cubic barium zirconium oxide in Pm3̄m, No. 221, +1.6% biaxial strain in the (110) plane / PBE (remark: doubtful) / static dielectric constant 103.4 [experiment: unstrained BaZrO3 (perovskite, Pm-3m): static permittivity = 43 (298 K)]
copper aluminum dioxide in P3m1, No. 156 / LAK (remark: doubtful) / N(E) within ~0.2 eV of E_F 0.182 states/eV per atom
Sc₂InN₃ in Immm, No. 71 / rev-vdW-DF2 (remark: doubtful: it includes the strain energy of another functional's geometry) / ΔE_f -1.32 eV per atom
alpha-cristobalite GeO2 in P41212 / rSCAN (remark: doubtful: it includes the strain energy of another functional's geometry) / ΔE_f -1.73 eV per atom [experiment: GeO2 (phase not stated): formation enthalpy = -131.7 kcal/mol (298 K)]